At the r2SCAN meta-GGA level, ZnAg2SrF8 in P-1 shows a ∂E_g/∂p of 22.1 meV/GPa, a theoretical dE_g/d ln V of -0.97 eV, a theoretical direct-gap volume deformation potential a_V of -0.97 eV, a d(log moment)/d(log volume) of -0.02 and a bulk modulus of 43.9 GPa.

At the r2SCAN meta-GGA level, CoCrZr in Amm2 shows a number of electrons in occupied 4d states per Zr atom of 3.1, a barycentre of the filled part of the Zr 4d band referenced to the Fermi energy of -2.05 eV, a number of electrons in occupied 3d states per Cr atom of 5.1, a barycentre of the filled part of the Cr 3d band referenced to the Fermi energy of -1.88 eV, a number of electrons in occupied 3d states per Co atom of 7.7 and a barycentre of the filled part of the Co 3d band referenced to the Fermi energy of -2.49 eV.